dimerized Si(100) (2×1) carrying 5.1 Cl atoms/nm² on former H sites of an adlayer of one H per dimer atom, recoil ejection of SiCl from the surface, kick along the outward normal to the group SiCl as a whole, which has 3 Si-Si bonds to the surface and whose Si lies 1.93 Å below the highest atom, 1.18 nm² cell at 0 K, one trajectory after a recoil of 9.554 eV / r2SCAN molecular dynamics / net potential-energy increase ΔEp after 121.74 fs: 7.13 eV / net potential-energy increase ΔEp after 161.34 fs: 7.24 eV